According to PBEsol, the band of the twist of SiH2 bonded to Ge and Si (mixed with the rock of SiH3 bonded to Si; one mode per cell) at the reacting site after the step Si2H6(g) → Si2H5* + H* (at two bonded surface atoms (bare Ge and bare Ge)) on otherwise H-covered Si(110) (1.3 nm² cell) (remark: the product may have lower forms) has a harmonic frequency of 661 cm-1.